Simulation summary

Formula; Symmetry; Method; Result
Y8Ag2In; C2/m; DFT-r2SCAN; "modulus of rigidity 24.6 GPa; Young's modulus (Y) 63.7 GPa; Poisson's ratio 0.30; crystal density 5.44 g/cm3; B 52.2 GPa; universal anisotropy index A^U 0.81"
Sr2Ga3Ge4; Cmce; DFT-r2SCAN; "volume-normalized absorption cross section of a small nanosphere in water (400–700 nm) 12 μm²/μm³; volume-normalized absorption cross section of a small nanosphere in water (700–1350 nm) 3.2 μm²/μm³"
ErIrSi; Pnma; DFT-r2SCAN; "Er 5d orbital occupancy per atom 2.2; centroid of the occupied Er 5d PDOS (EF = 0) -2.99 eV; Ir 5d orbital occupancy per atom 8.0; centroid of the occupied Ir 5d PDOS (EF = 0) -3.28 eV; Si 3p orbital occupancy per atom 2.9; centroid of the occupied Si 3p PDOS (EF = 0) -3.80 eV"
Cs3PmBi2Te6; C2/m; r2SCAN+rVV10; "NN Bi–Te separation 3.16 angstrom; NN Pm–Te separation 3.18 angstrom; NN Cs–Te separation 3.78 angstrom"
Ba5SrIn3; P63/mcm; DFT-r2SCAN; "dip position in the reflection spectrum 510 nm; reflectance at the dip minimum 41 %"
C18H15ClN4O2; P-1; r2SCAN+rVV10; "shortest C–C distance 1.37 angstrom; NN H–Cl separation 2.08 angstrom"
Co2PdGa3; P4/mmm; DFT-r2SCAN; "bare intraband plasma frequency ħω_p 5.90 eV; unscreened plasma energy (minimum over polarisation directions) 4.91 eV; lowest plasmon energy ħω_pl 18.38 eV; solar energy absorption of an opaque layer 44 %; T_lum (film thickness 10 nm) 37 %; spectral extent of optical hyperbolicity 0.00 eV"
C10H22N4S2; P21/c; r2SCAN+rVV10; electron effective mass m* 1.70 m_e
C8H8N2Na2O14U; P-1; r2SCAN+U; "C24 -2.5 GPa; C25 -2.5 GPa; C26 -20.7 GPa; C34 -10.8 GPa; C35 -4.5 GPa; C36 -1.7 GPa"
AgBeAsO4; I-4; r2SCAN shifted to the HSE06 gap; "no(589 nm) 1.79; real part of the refractive index for E ∥ c at 589 nm 1.77"
CrFeP; Pnma; DFT-r2SCAN; "avg. spin mag. moment per Cr (own + induced) 2.75 Bohr magnetons; avg. spin mag. moment per Fe (own + induced) 0.27 Bohr magnetons"
SrMg3Rh; P21/m; DFT-r2SCAN; "Bader volume averaged over Sr sites 20.9 Å3; Bader volume averaged over Mg sites 18.2 Å3; Bader volume averaged over Rh sites 46.7 Å3"